First-principles data

Crystal; Theory; Reactant Nb-N distance to the leaving group [Å]; Total Wiberg-Mayer bond index to the leaving ligand; Relaxed stretching force constant of the bond being broken [N/m]; q_Bader(leaving ligand) in the reactant [e]; ΔE_elec for dissociation into unrelaxed fragments [kJ/mol]
gas-phase reaction NbF4(NHtBu) → NbF4 + NHtBu; PBE0-D3(BJ); 1.925; 1.16; 388; -0.35; 403